DFT results

We ran HSE06 on tetragonal SnGe₄Si₃ (I4̄2m, No. 121) and found that its calculated lowest direct bandgap is 1.08 eV, its mass density is 4.46 g/cm3 and its decomposition energy (negative if stable) is 46 meV per atom.
We ran HSE06+D3 on monoclinic CdTiSiO₅ (C2/c, No. 15) and found that its total magnetic moment per atom is 0.0 μB per atom.
We ran r2SCAN+rVV10 on orthorhombic PbP₂S₆ (Fdd2, No. 43) and found that its ΔH_f is -0.3 eV per atom.
When rhombohedral Sc₂O₃ (R3̄c, No. 167) is calculated with r2SCAN, the ΔH_f is -3.8 eV per atom. Measurements on Sc2O3 (Ia-3) find a formation enthalpy of -1906.7 kJ/mol (298 K).
We ran r2SCAN on Mg3ScTi15N20 (R3m) and found that its shear modulus is 199 GPa and its Young's modulus is 476 GPa.
We ran r2SCAN+rVV10, from the optical spectrum on tetragonal Zn₃SiAs₄ (I4̄2m, No. 121) and found that its plasma frequency of the Drude term is 3.94 eV.
We ran r2SCAN+rVV10 on orthorhombic LiMg₄Pd₄GeSb₃ (Pmm2, No. 25) and found that its intermediate principal plasma energy normalized to the largest is 0.58, its α_sol (flat surface) is 51 %, its luminous transmittance in daylight (10 nm film) is 41 %, its −Re(ε)/Im(ε) at a wavelength of 633 nm is 0.00, its power reflection coefficient at 633 nm is 36 % and its polarised reflectance contrast ΔR at 633 nm is 4 points.
When orthorhombic Ge₂Se₃ (Cmcm, No. 63) is calculated with r2SCAN with independent particles and HSE06's gap, at long wavelengths, the long-wavelength birefringence in the independent-particle approximation is 0.118 and the long-wavelength refractive index (IPA) is 2.66.
When BiInSe (Pnma) is calculated with r2SCAN+rVV10, the average volume per atom is 31 Å³ per atom.
When cubic Mg₆NiO₈ (Fm3̄m, No. 225) is calculated with derived from AMSET without the carriers' screening of phonons (r2SCAN's bands fitted to HSE06's, with spin-orbit coupling), and from the phonons' Boltzmann equation (r2SCAN+U), the figure of merit zT at 600 K and optimal electron doping, with κ_l scaled from its 300 K value is 0.020.
When orthorhombic AlRuSbS₂ (Pca2₁, No. 29) is calculated with HSE06, the calculated lowest direct bandgap is 1.89 eV.
When trigonal CdGaAsSe (P3m1, No. 156) is calculated with r2SCAN, the average volume per atom is 25 Å³ per atom.